Q: What does r2SCAN+rVV10 with HSE06 band edges give for cubic LaNi2(110)/1:2 ordered perovskite Ba3MgNb2O9(11-20) (remark: this method failed a lab check: a barrier's change between two metals on one substrate)?
A: The electron barrier is 0.133 eV and the hole barrier is 4.13 eV.

Q: What does r2SCAN+rVV10 with HSE06 band edges give for Im-3m Nb(110) on Pnma CaZrO3(001) (remark: this method failed a lab check: a barrier's change between two metals on one substrate)?
A: The electron barrier is 0.937 eV and the hole barrier is 4.70 eV.

Task: estimate the r2SCAN+rVV10 with HSE06 band edges result for rhombohedral Bi(01-12)/tetragonal PrOBr(001) (remark: this method failed a lab check: a barrier's change between two metals on one substrate; 4f levels left out).
Answer: electron barrier 1.64 eV and hole barrier 3.74 eV

Q: What does r2SCAN+rVV10 with HSE06 band edges give for antifluorite Ir2P(100)/tetragonal BaCu2O2(001) (remark: this method failed a lab check: a barrier's change between two metals on one substrate)?
A: The electron barrier is 0.897 eV and the hole barrier is 1.69 eV.